DFT results

When Zr2AlIn (Pmmm) is calculated with DFT-HSE06, the computed bandgap is 0.00 eV.
When MgSnO2 (I4mm) (+0.5% biaxial strain in the (100) plane) is calculated with MS2, the computed bandgap is 2.12 eV.
When Ga2AlP2Sb (Cm) is calculated with DFT (LDA), the computed bandgap is 0.79 eV.
When RbCaCO3F (P-6m2) is calculated with DFT-PBEsol, the computed bandgap is 4.39 eV.
We ran M05 on GeSSe (Cmmm) and found that its computed bandgap is 3.14 eV.
When indium(III) nitride (InN) (F-43m) (at 2.5 GPa) is calculated with r2SCANh, the computed bandgap is 0.54 eV. Experimentally, InN (zincblende, F-43m) at ambient pressure has a band gap of 0.61 eV (direct).
When Al3N2P (Imm2) (+1.6% biaxial strain in the (001) plane) is calculated with DFT-HSE06, the computed bandgap is 0.64 eV.
We ran DFT-PBEsol on GaAl3BP5 (R3m) (+2% biaxial strain in the (0001) plane, other dimensions held) and found that its computed bandgap is 0.78 eV.
When Ca4Si2Se7S (Pm) (-0.8% biaxial strain in the (100) plane) is calculated with vdW-DF, the computed bandgap is 2.46 eV.
We ran HISS on Pb4MgSe2Te3 (R3m) and found that its computed bandgap is 1.04 eV.
When Sr2Ca2Mg2Sb3As (Cm) is calculated with DFT-HSE06, the computed bandgap is 1.32 eV.
We ran DFT-PBEsol on GaAlN2 (P3m1) and found that its computed bandgap is 2.84 eV.
We ran DFT-HSE06 on Ni3ZnC (Pm-3m) (+1.6% biaxial strain in the (001) plane) and found that its computed bandgap is 0.00 eV.
We ran DFT-r2SCAN on Ca2STe (R3m) and found that its computed bandgap is 2.81 eV.
We ran LDA+SOC on NaLi2As (R3m) and found that its computed bandgap is 0.19 eV.
When strontium zirconium oxide (SrZrO3) (Imma) is calculated with DFT-PBEsol, the computed bandgap is 3.57 eV.
We ran DFT-HSE06 on Al4GeHfO10 (Amm2) (at 2.5 GPa) and found that its computed bandgap is 6.03 eV.
We ran DFT-HSE06 on KGaSi (P-6m2) and found that its computed bandgap is 0.54 eV.
When Ta3NbCo4Ge4 (P-43m) is calculated with DFT-HSE06, the computed bandgap is 1.75 eV.
We ran WC on Ga7P4As3 (R3m) and found that its computed bandgap is 1.07 eV.
When LuTaSe4 (P2/c) (-3% uniaxial strain along [010], other dimensions held) is calculated with DD-RSH-CAM, the computed bandgap is 1.12 eV.
When Ti3Ni2Ga (P4/mmm) (on the lattice of Sc3Ni2Ga) is calculated with DFT-HSE06, the computed bandgap is 0.00 eV.
When Ba2STe (R-3m) is calculated with DFT-PBEsol, the computed bandgap is 1.41 eV.
When CaZrPbO5 (P-1) (-1.2% uniaxial strain along [100]) is calculated with DD-RSH-CAM+SOC, the computed bandgap is 4.12 eV.
When Cu2In2SeSTe2 (C2) is calculated with HISS, the computed bandgap is 1.36 eV.
We ran HSE06+D3 on Al3As3Si3Se2S (P31m) and found that its computed bandgap is 1.77 eV.
We ran r2SCAN+D3(BJ)-ATM on V5Mo (P-3m1) (+2.4% biaxial strain in the (0001) plane) and found that its computed bandgap is 0.00 eV.
We ran HSE12 on GaSi5 (P-3m1) and found that its computed bandgap is 0.00 eV.
When LiAgSe (F-43m) (on the lattice of LiAgTe) is calculated with DFT-PBEsol, the computed bandgap is 0.00 eV.
We ran DFT-HSE06 on Ba4Hf3O10 (I4/mmm) (+1.5% shear strain between [100] and [001]) and found that its computed bandgap is 5.17 eV.
We ran DFT-HSE06 on ScAuO2 (R-3m) and found that its computed bandgap is 3.02 eV.
When CdZn4O5 (R3m) (+3% biaxial strain in the (0001) plane, other dimensions held) is calculated with DFT-HSE06, the computed bandgap is 1.75 eV.